[r²SCAN] Pd₆TiSb (P4/mmm): unscreened plasma energy of free electrons = 3.10 eV, least unscreened plasma energy over polarisations = 2.47 eV, plasmonic quality −ε1/ε2 at 633 nm = 0.15, sunlight absorbed by an opaque piece = 37 %, daylight through a 10 nm film = 14 %, width of hyperbolic range = 0.00 eV
[r²SCAN] AlZn₃Ta₂ (P6₃/mmc): unscreened plasma energy of free electrons = 3.47 eV, least unscreened plasma energy over polarisations = 2.90 eV, lowest plasmon = 17.72 eV, sunlight absorbed by an opaque piece = 46 %, daylight through a 10 nm film = 22 %, width of hyperbolic range = 0.00 eV
[r²SCAN] GaCu₂Y (P6₃/mmc): unscreened plasma energy of free electrons = 5.05 eV, least unscreened plasma energy over polarisations = 3.55 eV, lowest plasmon = 1.77 eV, width of clear window above plasmon = 0.00 eV, sunlight absorbed by an opaque piece = 40 %, daylight through a 10 nm film = 32 %
[r²SCAN] AlW₆V₂ (C2/m): unscreened plasma energy of free electrons = 3.28 eV, least unscreened plasma energy over polarisations = 2.92 eV, sunlight absorbed by an opaque piece = 39 %, daylight through a 10 nm film = 15 %, width of hyperbolic range = 0.00 eV, mean interband ε2 from 800 to 2500 nm = 51
[r²SCAN] Hf9In2Ga (P4/mmm): unscreened plasma energy of free electrons = 3.36 eV, least unscreened plasma energy over polarisations = 3.27 eV, lowest plasmon = 14.73 eV, plasmonic quality −ε1/ε2 at 633 nm = 0.35, sunlight absorbed by an opaque piece = 38 %, daylight through a 10 nm film = 22 %
[r²SCAN] Ca2Pt2InSn3 (Cm): unscreened plasma energy of free electrons = 4.21 eV, least unscreened plasma energy over polarisations = 3.78 eV, lowest plasmon = 13.12 eV, sunlight absorbed by an opaque piece = 44 %, daylight through a 10 nm film = 24 %, width of hyperbolic range = 0.00 eV
[r²SCAN] BaLaCuSi3 (Fmmm): unscreened plasma energy of free electrons = 2.57 eV, least unscreened plasma energy over polarisations = 1.96 eV, lowest plasmon = 12.22 eV, sunlight absorbed by an opaque piece = 55 %, daylight through a 10 nm film = 28 %, width of hyperbolic range = 0.00 eV
[r²SCAN] Ga₄In₄Mg (I4/mmm): unscreened plasma energy of free electrons = 8.38 eV, lowest plasmon = 12.14 eV, plasmonic quality −ε1/ε2 at 633 nm = 2.5, sunlight absorbed by an opaque piece = 10 %, daylight through a 10 nm film = 11 %, width of hyperbolic range = 0.00 eV
[r²SCAN] Zn₁₀Cu₂Sr (Fmmm): unscreened plasma energy of free electrons = 5.90 eV, least unscreened plasma energy over polarisations = 5.48 eV, lowest plasmon = 11.85 eV, plasmonic quality −ε1/ε2 at 633 nm = 0.69, sunlight absorbed by an opaque piece = 24 %, daylight through a 10 nm film = 18 %
[r²SCAN] Cu₂MgLa₃ (P4/mmm): unscreened plasma energy of free electrons = 3.96 eV, least unscreened plasma energy over polarisations = 3.19 eV, lowest plasmon = 10.85 eV, plasmonic quality −ε1/ε2 at 633 nm = 0.40, sunlight absorbed by an opaque piece = 39 %, daylight through a 10 nm film = 29 %
[r2SCAN+rVV10] LaSr₂Te₃ (P-3m1): unscreened plasma energy of free electrons = 2.60 eV, least unscreened plasma energy over polarisations = 1.29 eV, lowest plasmon = 1.16 eV, interband onset = 0.63 eV, width of clear window above plasmon = 0.00 eV, sunlight absorbed by an opaque piece = 74 %
[r²SCAN] ScZrMo2C3 (Cm): unscreened plasma energy of free electrons = 3.48 eV, least unscreened plasma energy over polarisations = 3.28 eV, lowest plasmon = 21.74 eV, sunlight absorbed by an opaque piece = 48 %, daylight through a 10 nm film = 24 %, width of hyperbolic range = 0.00 eV
[r²SCAN] AlZnPd₁₄ (P4/mmm): unscreened plasma energy of free electrons = 4.96 eV, least unscreened plasma energy over polarisations = 4.43 eV, plasmonic quality −ε1/ε2 at 633 nm = 0.70, sunlight absorbed by an opaque piece = 29 %, daylight through a 10 nm film = 24 %, width of hyperbolic range = 0.00 eV
[r²SCAN] Ga₂CuRhLa (I-4m2): unscreened plasma energy of free electrons = 4.39 eV, least unscreened plasma energy over polarisations = 4.30 eV, lowest plasmon = 13.14 eV, plasmonic quality −ε1/ε2 at 633 nm = 0.41, sunlight absorbed by an opaque piece = 37 %, daylight through a 10 nm film = 39 %
[r²SCAN] In₃Pt₁₂Sb (P4/mmm): unscreened plasma energy of free electrons = 2.68 eV, least unscreened plasma energy over polarisations = 2.04 eV, lowest plasmon = 22.49 eV, plasmonic quality −ε1/ε2 at 633 nm = 0.05, sunlight absorbed by an opaque piece = 39 %, daylight through a 10 nm film = 13 %
[r²SCAN] CrMnRu (Imma): unscreened plasma energy of free electrons = 3.96 eV, least unscreened plasma energy over polarisations = 3.32 eV, lowest plasmon = 10.74 eV, plasmonic quality −ε1/ε2 at 633 nm = 0.14, sunlight absorbed by an opaque piece = 33 %, daylight through a 10 nm film = 11 %